Computed values

Within PET-OMat-S+D3(BJ) (machine-learned potential), ordered InP$_{0.2}$As$_{0.8}$ in Cm is found to have a ΔE$_{f}$ of -0.17 eV per atom.
ordered TiGa$_{0.5}$Al$_{0.5}$ in P4/mmm (+2.25% (001) biaxial strain) was studied in PBE, where its strain perpendicular to the (001) plane equals -2.391 %.
Sn3SiC4 in P-43m (+1% biaxial strain in the (001) plane, other dimensions held) was studied in PBEsol, where its average distance from each atom to its closest neighbor equals 2.032 Å, its shortest C–X distance (X in the first shell) equals 1.941 Å and its distance from carbon to the furthest atom in its first coordination sphere equals 2.183 Å.
Within PBEsol, TiCdO$_{2}$S in P4/mmm is found to have a density of electronic states g(E) within roughly 0.2 eV on either side of the Fermi level of 0.134 states/eV per atom.
Within PBE+D3, β-silicon nitride in P6$_{3}$/m (+1.5% equibiaxial strain in (0001), other strain components zero) is found to have a calculated energy gap of 4.31 eV. As measured, unstrained Si3N4 (γ, spinel, Fd-3m) has a band gap of 5.05 eV (direct).
Within PBE, ordered Sn$_{0.25}$Si$_{0.25}$Ge$_{0.5}$O$_{2}$ in P2/m (+1.12% [001]/[010] shear strain) is found to have a reciprocal of the direction-averaged inverse hole effective mass of 1.484 m_e, an elastic strain energy of 0.496 meV per atom and a tangential stress of 1.408 GPa.
AgW in Cmme was studied in EAM (force field), where its cell volume per atom equals 17.0 A^3/atom.
Within MACE-MPA-0 (machine-learned potential), Al6AsSb5 in Cm is found to have a Debye temperature from elastic constants of 272.9 K.